Relaxed structures from a DFT study of interstitial Ag at the Cd core of the Frank partial of interstitial type in CdTe (F-43m)

They can include metastable forms and reference structures, such as a clean host or a free molecule. Learned potentials proposed many of the starting structures, and made any amorphous part.

The defect in the dipole's cell (AgCd312Te312, charge +2, net moment 1 μB), relaxed in r2SCAN:
625
Lattice="24.1519 -24.6526 0.0031 23.9229 24.6526 -0.1369 0 0 18.5481" pbc="T T T"
Te 33.535 3.335 -0.098
Cd 28.023 4.242 -0.06
Te 19.866 7.14 -0.052
Te 28.04 7.094 -0.084
Cd 22.588 8.011 -0.069
Te 22.679 10.862 -0.083
Te 30.763 10.995 -0.116
Cd 25.371 11.793 -0.099
Cd 17.416 12.181 -0.062
Cd 33.285 12.357 -0.127
Te 25.425 14.635 -0.113
Te 17.392 15.015 -0.078
Cd 28.085 15.631 -0.122
Te 28.085 18.467 -0.131
Cd 27.931 -18.434 -0.027
Te 27.927 -15.616 -0.024
Cd 30.618 -14.768 -0.02
Te 14.694 -12.529 0.011
Te 30.629 -11.949 -0.025
Te 22.638 -11.827 -0.024
Cd 33.397 -11.362 -0.027
Cd 17.263 -11.253 -0.008
Cd 25.307 -10.85 -0.028
Te 9.507 -9.466 0.005
Te 33.357 -8.502 -0.031
Te 17.367 -8.411 -0.006
Cd 12.058 -8.153 0.025
Te 25.346 -8.008 -0.03
Cd 36.134 -7.985 -0.028
Cd 19.944 -7.162 -0.019
Cd 28.046 -7.11 -0.031
Cd 6.775 -5.106 0.018
Te 36.083 -5.092 -0.009
Te 19.975 -4.302 -0.018
Te 28.118 -4.254 -0.033
Cd 30.852 -3.438 -0.027
Cd 22.647 -3.306 -0.024
Te 6.722 -2.287 0.005
Cd 4.064 -1.395 -0.004
Te 30.935 -0.54 -0.035
Te 22.634 -0.448 -0.031
Cd 17.06 0.313 -0.026
Cd 33.637 0.412 0.01
Cd 25.351 0.46 -0.022
Te 17.02 3.327 0.026
Te 25.313 3.312 -0.049
Cd 19.745 4.256 -0.028
Te 11.857 8.558 0.03
Cd 14.696 8.769 -0.021
Te 14.638 11.643 -0.034
Te 12.229 -5.33 0.052
Cd 11.825 5.799 0.301
Cd 37.726 2.012 1.133
Cd 40.532 -1.355 2.014
Te 8.085 1.556 2.012
Te 43.126 -2.345 2.135
Cd 13.676 -1.03 2.097
Cd 45.5 2.384 2.12
Cd 34.548 8.703 2.121
Te 40.242 -5.803 2.217
Cd 43.001 -5.157 2.191
Te 16.012 -4.679 2.239
Cd 8.069 -1.241 2.231
Te 40.347 1.43 2.189
Cd 5.386 2.395 2.186
Te 12.864 4.113 2.241
Cd 32.112 4.323 2.2
Te 37.349 4.61 2.213
Cd 40.031 5.76 2.185
Te 32.101 7.204 2.202
Cd 26.659 8.024 2.235
Te 26.732 10.87 2.219
Te 34.692 11.539 2.178
Cd 21.376 11.86 2.237
Cd 29.393 11.901 2.206
Te 21.417 14.698 2.218
Te 29.463 14.75 2.195
Cd 24.109 15.6 2.204
Cd 16.088 16.021 2.237
Cd 32.047 15.967 2.198
Te 24.11 18.433 2.185
Cd 26.765 19.415 2.184
Cd 24.126 23.223 2.165
Te 24.205 -23.26 2.272
Te 21.383 -19.455 2.297
Cd 24.013 -18.426 2.293
Te 16.009 -16.082 2.314
Te 31.927 -15.746 2.288
Te 23.959 -15.603 2.295
Cd 18.613 -14.9 2.302
Cd 26.619 -14.638 2.289
Te 34.689 -12.347 2.319
Te 18.66 -12.072 2.307
Te 26.631 -11.809 2.293
Cd 13.294 -11.741 2.326
Cd 21.275 -10.925 2.296
Cd 29.331 -10.944 2.291
Te 37.429 -9.039 2.298
Te 21.321 -8.079 2.295
Te 29.357 -8.106 2.29
Cd 15.951 -7.534 2.28
Cd 32.104 -7.39 2.283
Cd 23.991 -7.079 2.293
Te 8.231 -5.859 2.313
Te 32.126 -4.514 2.294
Te 24.045 -4.228 2.286
Cd 34.906 -3.912 2.329
Cd 18.567 -3.395 2.3
Cd 26.747 -3.312 2.289
Te 2.838 -2.402 2.324
Te 34.86 -0.947 2.346
Te 18.513 -0.51 2.298
Te 26.797 -0.456 2.282
Cd 29.525 0.438 2.286
Cd 21.212 0.473 2.28
Te 21.169 3.334 2.287
Te 29.448 3.302 2.254
Cd 23.902 4.228 2.272
Cd 15.651 4.588 2.269
Te 5.054 5.207 2.273
Cd 7.701 6.098 2.28
Te 23.963 7.078 2.251
Te 15.842 7.509 2.283
Cd 18.593 8.221 2.268
Te 18.645 11.082 2.261
Cd 13.342 12.738 2.282
Te 13.433 -8.909 2.36
Cd 10.808 -4.599 2.37
Cd 10.54 9.478 2.38
Te 10.881 -1.762 2.462
Ag 36.135 2.429 3.728
Cd 37.14 -0.112 3.913
Te 39.091 -2.051 4.37
Cd 25.51 -22.24 4.546
Cd 38.873 -4.871 4.514
Cd 44.384 -1.425 4.478
Te 4.005 1.443 4.481
Te 44.308 1.382 4.466
Cd 41.676 2.28 4.521
Cd 8.982 2.364 4.539
Te 33.529 3.339 4.543
Te 41.398 5.067 4.522
Cd 11.785 5.476 4.45
Te 35.94 8.025 4.491
Cd 30.712 8.127 4.526
Cd 38.523 9.312 4.496
Te 30.77 10.989 4.523
Cd 25.375 11.801 4.537
Cd 33.307 12.323 4.511
Te 25.434 14.643 4.52
Cd 28.095 15.644 4.511
Cd 20.121 15.693 4.532
Te 20.131 18.518 4.508
Te 28.114 18.483 4.491
Cd 22.82 19.407 4.505
Te 22.855 22.238 4.481
Te 25.302 -19.416 4.601
Cd 20.099 -18.517 4.625
Cd 27.942 -18.441 4.594
Te 20.007 -15.712 4.622
Te 27.925 -15.62 4.601
Cd 30.611 -14.762 4.588
Cd 22.643 -14.652 4.616
Te 14.701 -12.516 4.639
Te 30.633 -11.94 4.608
Te 22.638 -11.822 4.618
Cd 33.392 -11.312 4.635
Cd 17.262 -11.222 4.614
Cd 25.309 -10.849 4.615
Te 33.361 -8.462 4.614
Te 17.348 -8.381 4.599
Te 25.349 -8.008 4.614
Cd 36.137 -7.944 4.62
Cd 19.94 -7.173 4.611
Cd 28.05 -7.111 4.615
Cd 6.802 -5.068 4.606
Te 19.983 -4.313 4.599
Te 28.113 -4.257 4.613
Cd 14.698 -3.933 4.632
Cd 30.845 -3.436 4.618
Cd 22.652 -3.305 4.598
Te 6.837 -2.239 4.572
Cd 4.154 -1.375 4.609
Te 30.881 -0.542 4.643
Te 22.643 -0.449 4.587
Cd 17.108 0.409 4.624
Cd 25.358 0.461 4.586
Te 25.324 3.313 4.587
Te 16.974 3.365 4.587
Cd 28.032 4.244 4.569
Cd 19.727 4.254 4.596
Te 8.978 5.17 4.603
Te 19.866 7.137 4.586
Te 28.05 7.094 4.55
Cd 22.589 8.009 4.57
Te 11.844 8.322 4.632
Cd 14.65 8.739 4.585
Te 22.686 10.861 4.552
Te 14.604 11.609 4.597
Cd 17.381 12.17 4.574
Te 17.37 15.012 4.564
Te 9.515 -9.491 4.652
Cd 12.037 -8.116 4.682
Te 36.064 -5.04 4.68
Te 14.592 -1.076 4.685
Cd 33.608 0.283 4.713
Cd 35.832 5.25 4.668
Te 12.146 -5.284 4.755
Te 11.724 1.765 4.942
Cd 11.556 -1.093 5.087
Cd 37.814 1.851 5.815
Cd 40.486 -1.406 6.726
Cd 42.986 -5.179 6.828
Te 43.093 -2.362 6.798
Te 7.68 1.4 6.801
Te 40.358 1.371 6.831
Cd 45.579 2.383 6.771
Cd 39.924 5.783 6.807
Te 32.107 7.2 6.848
Te 34.691 11.539 6.843
Cd 29.392 11.899 6.839
Te 21.42 14.694 6.845
Te 29.455 14.748 6.831
Cd 24.111 15.599 6.837
Cd 32.032 15.976 6.821
Te 24.129 18.433 6.815
Cd 26.787 19.418 6.807
Cd 24.158 23.238 6.774
Te 24.29 -23.242 6.895
Te 21.406 -19.458 6.936
Te 29.208 -19.398 6.924
Cd 24.031 -18.422 6.92
Te 31.911 -15.706 6.918
Te 23.976 -15.598 6.928
Cd 18.607 -14.891 6.936
Cd 26.639 -14.634 6.925
Te 34.698 -12.391 6.928
Te 18.644 -12.061 6.936
Te 26.649 -11.802 6.928
Cd 21.263 -10.925 6.935
Cd 29.349 -10.923 6.928
Te 37.433 -9.051 6.919
Te 21.308 -8.079 6.933
Te 29.398 -8.079 6.928
Cd 15.981 -7.599 6.949
Cd 32.146 -7.32 6.933
Cd 23.977 -7.08 6.927
Te 40.212 -5.759 6.86
Te 16.099 -4.75 6.934
Te 32.206 -4.435 6.929
Te 24.022 -4.23 6.925
Cd 18.613 -3.382 6.918
Cd 26.724 -3.319 6.924
Te 2.871 -2.395 6.911
Te 18.557 -0.504 6.919
Te 26.738 -0.462 6.923
Cd 29.446 0.436 6.932
Cd 21.243 0.477 6.906
Cd 5.075 2.445 6.877
Te 21.163 3.339 6.913
Te 29.45 3.302 6.888
Cd 23.895 4.228 6.901
Te 37.392 4.443 6.865
Cd 7.717 6.154 6.909
Te 23.968 7.078 6.886
Te 15.817 7.496 6.917
Cd 26.664 8.023 6.868
Cd 18.588 8.215 6.902
Cd 34.558 8.71 6.868
Cd 10.544 9.413 6.922
Te 26.732 10.869 6.854
Te 18.64 11.074 6.886
Cd 21.374 11.854 6.867
Cd 13.343 12.73 6.917
Cd 16.084 16.059 6.875
Te 15.999 -16.065 6.958
Cd 13.305 -11.767 6.967
Te 13.448 -8.937 6.978
Te 8.171 -5.849 6.952
Cd 34.964 -3.651 6.992
Cd 8.085 -1.412 6.957
Cd 32.115 4.326 6.952
Cd 15.91 4.541 6.977
Cd 10.7 -4.52 7.086
Te 35.168 -0.69 7.057
Te 12.984 4.727 7.105
Te 10.758 -1.752 7.604
Te 12.021 2.144 7.65
Te 14.545 -0.908 8.823
Cd 9.221 2.525 8.806
Te 39.044 -2.005 9.098
Cd 44.409 -1.415 9.101
Cd 33.483 0.385 9.118
Te 44.272 1.394 9.069
Cd 41.647 2.363 9.143
Te 41.382 5.124 9.124
Te 35.989 7.854 9.139
Cd 33.285 12.357 9.149
Cd 28.085 15.632 9.149
Te 20.15 18.516 9.133
Te 28.084 18.467 9.138
Cd 22.833 19.421 9.127
Te 22.882 22.253 9.094
Te 25.293 -19.406 9.246
Cd 20.104 -18.509 9.249
Cd 27.933 -18.431 9.245
Te 27.93 -15.613 9.248
Cd 22.645 -14.655 9.245
Te 30.634 -11.942 9.248
Te 22.638 -11.826 9.248
Cd 33.402 -11.353 9.247
Cd 25.308 -10.852 9.243
Te 33.364 -8.491 9.24
Te 25.343 -8.012 9.242
Cd 36.139 -7.975 9.237
Cd 28.043 -7.118 9.238
Te 36.079 -5.073 9.24
Cd 38.891 -4.836 9.208
Te 28.102 -4.264 9.24
Cd 14.672 -3.751 9.161
Cd 30.835 -3.457 9.232
Cd 22.642 -3.309 9.248
Te 22.621 -0.451 9.241
Cd 17.062 0.312 9.247
Cd 25.332 0.462 9.244
Te 3.943 1.427 9.232
Te 25.314 3.314 9.221
Te 33.535 3.32 9.226
Cd 28.025 4.242 9.204
Cd 19.746 4.253 9.243
Cd 35.869 4.994 9.196
Te 9.057 5.265 9.219
Te 19.868 7.137 9.218
Te 28.043 7.094 9.188
Cd 22.589 8.01 9.202
Cd 30.705 8.127 9.169
Cd 14.697 8.769 9.249
Cd 38.498 9.28 9.154
Te 22.68 10.861 9.187
Te 30.764 10.991 9.158
Te 14.639 11.643 9.23
Cd 25.371 11.793 9.172
Cd 17.415 12.189 9.205
Te 25.425 14.634 9.156
Te 17.39 15.026 9.181
Cd 20.145 15.694 9.166
Cd 25.469 -22.227 9.251
Te 20.007 -15.704 9.253
Cd 30.62 -14.763 9.253
Te 14.693 -12.539 9.292
Cd 17.26 -11.258 9.269
Te 9.507 -9.468 9.278
Te 17.364 -8.415 9.27
Cd 12.059 -8.155 9.299
Cd 19.94 -7.165 9.254
Te 12.23 -5.331 9.326
Cd 6.774 -5.104 9.287
Te 19.97 -4.305 9.256
Te 6.72 -2.286 9.274
Cd 4.062 -1.392 9.262
Te 30.828 -0.558 9.259
Te 17.021 3.326 9.298
Te 11.859 8.56 9.303
Cd 11.825 5.801 9.575
Cd 36.941 -0.213 9.697
Te 8.084 1.556 11.282
Te 43.161 -2.382 11.431
Cd 40.559 -1.439 11.41
Cd 13.677 -1.029 11.371
Cd 45.506 2.388 11.397
Cd 34.556 8.702 11.42
Cd 24.134 23.221 11.43
Te 24.209 -23.261 11.542
Te 40.257 -5.809 11.486
Cd 43.025 -5.194 11.467
Te 16.011 -4.68 11.514
Cd 8.068 -1.241 11.501
Te 40.482 1.356 11.477
Cd 5.384 2.394 11.454
Te 29.43 3.312 11.534
Te 12.864 4.112 11.513
Cd 23.9 4.228 11.543
Cd 32.101 4.319 11.526
Te 37.397 4.506 11.512
Cd 15.651 4.587 11.542
Te 5.052 5.206 11.545
Cd 39.978 5.756 11.476
Te 23.962 7.078 11.523
Te 32.101 7.203 11.483
Cd 26.659 8.022 11.508
Cd 18.593 8.217 11.537
Te 26.73 10.869 11.491
Te 18.645 11.078 11.524
Te 34.69 11.538 11.452
Cd 21.377 11.855 11.509
Cd 29.391 11.901 11.477
Cd 13.345 12.724 11.549
Te 21.419 14.693 11.488
Te 29.461 14.75 11.466
Cd 24.11 15.598 11.475
Cd 16.094 16.014 11.504
Cd 32.043 15.971 11.467
Te 24.111 18.431 11.451
Cd 26.766 19.414 11.455
Te 21.388 -19.453 11.571
Cd 24.018 -18.427 11.566
Te 16.013 -16.085 11.604
Te 31.925 -15.748 11.56
Te 23.96 -15.603 11.567
Cd 18.613 -14.904 11.58
Cd 26.619 -14.641 11.562
Te 34.689 -12.35 11.591
Te 18.66 -12.075 11.583
Te 26.628 -11.812 11.566
Cd 13.292 -11.741 11.604
Cd 29.328 -10.952 11.566
Cd 21.273 -10.928 11.569
Te 37.436 -9.055 11.552
Te 13.432 -8.909 11.635
Te 21.317 -8.082 11.569
Te 29.35 -8.113 11.563
Cd 15.951 -7.535 11.555
Cd 32.098 -7.412 11.561
Cd 23.985 -7.084 11.565
Te 8.229 -5.855 11.584
Cd 10.807 -4.597 11.641
Te 32.112 -4.533 11.561
Te 24.034 -4.233 11.56
Cd 34.897 -3.986 11.597
Cd 18.565 -3.396 11.575
Cd 26.735 -3.32 11.562
Te 2.845 -2.403 11.591
Te 34.773 -0.996 11.62
Te 18.511 -0.511 11.573
Te 26.749 -0.463 11.56
Cd 21.21 0.472 11.558
Cd 29.453 0.456 11.579
Te 21.168 3.333 11.56
Cd 7.7 6.096 11.553
Te 15.842 7.508 11.555
Te 10.881 -1.76 11.733
Cd 10.539 9.474 11.653
Cd 37.709 1.749 11.821
Te 39.03 -2.094 13.695
Cd 36.811 -0.331 13.658
Cd 11.783 5.47 13.723
Cd 25.514 -22.243 13.817
Cd 38.918 -4.903 13.811
Te 6.84 -2.24 13.845
Cd 44.425 -1.431 13.759
Te 4.009 1.44 13.753
Te 44.341 1.375 13.752
Cd 8.977 2.361 13.812
Te 33.57 3.389 13.83
Te 41.405 5.038 13.783
Cd 35.896 5.181 13.82
Te 28.045 7.096 13.826
Cd 22.588 8.008 13.844
Te 35.948 7.996 13.768
Cd 30.708 8.132 13.801
Cd 38.501 9.312 13.773
Te 22.684 10.861 13.827
Te 30.766 10.995 13.795
Cd 25.374 11.799 13.81
Cd 17.382 12.152 13.841
Cd 33.299 12.335 13.776
Te 25.433 14.642 13.792
Te 17.376 14.991 13.825
Cd 28.094 15.643 13.784
Cd 20.127 15.677 13.809
Te 20.146 18.501 13.79
Te 28.113 18.482 13.764
Cd 22.832 19.398 13.779
Te 22.888 22.228 13.756
Te 25.3 -19.42 13.876
Cd 20.093 -18.525 13.899
Cd 27.94 -18.447 13.869
Te 20.009 -15.72 13.897
Te 27.92 -15.626 13.875
Cd 30.606 -14.774 13.862
Cd 22.643 -14.656 13.889
Te 14.702 -12.516 13.914
Te 30.624 -11.953 13.883
Te 22.635 -11.826 13.892
Cd 33.384 -11.335 13.91
Cd 17.262 -11.224 13.889
Cd 25.305 -10.853 13.887
Te 9.51 -9.48 13.923
Te 33.354 -8.486 13.889
Te 17.348 -8.382 13.874
Te 25.343 -8.011 13.887
Cd 36.14 -8.018 13.887
Cd 19.939 -7.175 13.887
Cd 28.043 -7.116 13.887
Cd 6.801 -5.069 13.879
Te 36.097 -5.125 13.912
Te 19.981 -4.315 13.875
Te 28.104 -4.26 13.886
Cd 14.697 -3.931 13.907
Cd 30.842 -3.464 13.887
Cd 22.649 -3.308 13.876
Cd 4.157 -1.377 13.88
Te 30.841 -0.557 13.897
Te 22.635 -0.451 13.869
Cd 17.108 0.409 13.9
Cd 25.347 0.461 13.88
Cd 33.464 0.497 13.904
Cd 41.704 2.247 13.865
Te 25.311 3.312 13.864
Te 16.974 3.365 13.861
Cd 28.016 4.246 13.853
Cd 19.726 4.254 13.87
Te 8.975 5.166 13.876
Te 19.865 7.137 13.859
Te 11.841 8.316 13.905
Cd 14.648 8.732 13.859
Te 14.602 11.601 13.87
Cd 12.035 -8.112 13.954
Te 12.144 -5.28 14.029
Te 14.59 -1.074 13.96
Te 11.72 1.764 14.214
Cd 11.553 -1.094 14.359
Cd 37.807 1.996 14.82
Cd 40.494 -1.434 16.016
Te 40.244 -5.825 16.132
Cd 43.002 -5.178 16.104
Te 43.111 -2.365 16.058
Te 35.017 -0.856 16.124
Te 7.679 1.398 16.076
Te 40.28 1.357 16.107
Cd 45.605 2.388 16.055
Cd 32.102 4.316 16.128
Te 37.392 4.459 16.1
Cd 39.934 5.776 16.059
Te 32.096 7.203 16.123
Cd 26.661 8.024 16.143
Cd 34.535 8.724 16.096
Te 26.73 10.87 16.129
Te 34.684 11.553 16.107
Cd 21.372 11.851 16.144
Cd 29.39 11.902 16.113
Te 21.42 14.69 16.128
Te 29.453 14.75 16.106
Cd 24.112 15.594 16.112
Cd 16.09 16.002 16.147
Cd 32.031 15.978 16.097
Te 24.132 18.428 16.094
Cd 26.79 19.415 16.084
Cd 24.175 23.236 16.053
Te 24.31 -23.245 16.172
Te 21.405 -19.458 16.212
Te 29.204 -19.403 16.2
Cd 24.029 -18.424 16.196
Te 16.008 -16.07 16.221
Te 31.906 -15.713 16.193
Te 23.972 -15.601 16.204
Cd 18.61 -14.891 16.208
Cd 26.635 -14.642 16.2
Te 34.693 -12.404 16.204
Te 18.647 -12.061 16.21
Cd 13.299 -11.76 16.235
Te 26.638 -11.81 16.203
Cd 21.265 -10.925 16.21
Cd 29.338 -10.941 16.203
Te 37.432 -9.075 16.205
Te 21.31 -8.079 16.208
Te 29.375 -8.098 16.202
Cd 15.981 -7.597 16.223
Cd 32.122 -7.363 16.208
Cd 23.978 -7.079 16.203
Te 8.169 -5.848 16.228
Te 16.098 -4.748 16.208
Te 32.169 -4.481 16.204
Te 24.026 -4.228 16.201
Cd 34.951 -3.862 16.218
Cd 18.613 -3.381 16.194
Cd 26.728 -3.317 16.204
Te 2.886 -2.398 16.188
Cd 8.083 -1.413 16.233
Te 18.556 -0.503 16.196
Te 26.758 -0.46 16.204
Cd 29.47 0.444 16.227
Cd 21.242 0.478 16.189
Cd 5.073 2.44 16.153
Te 21.159 3.339 16.19
Te 29.433 3.304 16.168
Cd 23.891 4.229 16.181
Cd 7.714 6.146 16.184
Te 23.965 7.079 16.162
Te 15.816 7.495 16.194
Cd 18.587 8.212 16.177
Cd 10.539 9.402 16.196
Te 18.637 11.071 16.162
Cd 13.34 12.71 16.197
Te 13.446 -8.931 16.251
Cd 15.909 4.541 16.252
Cd 10.698 -4.52 16.36
Te 12.982 4.724 16.379
Te 10.758 -1.751 16.877
Te 12.019 2.141 16.922
Te 14.543 -0.907 18.098
Cd 37.042 0.016 18.051
Cd 9.22 2.523 18.081
Te 39.005 -2.067 18.316
Te 44.286 1.383 18.335
Cd 38.909 -4.874 18.447
Cd 14.672 -3.75 18.435
Cd 44.426 -1.427 18.366
Cd 41.648 2.296 18.415
Cd 35.818 5.062 18.408
Te 41.383 5.079 18.377
Te 35.979 7.903 18.374
Cd 30.698 8.132 18.436
Cd 38.508 9.293 18.405
Cd 20.141 15.702 18.445
Te 20.147 18.524 18.422
Cd 22.835 19.415 18.405
Te 22.897 22.246 18.368
Cd 25.476 -22.228 18.534
Te 25.291 -19.407 18.523
Cd 20.089 -18.517 18.523
Te 20.004 -15.711 18.527
Cd 22.642 -14.658 18.521
Te 3.948 1.424 18.511
Te 9.056 5.263 18.494
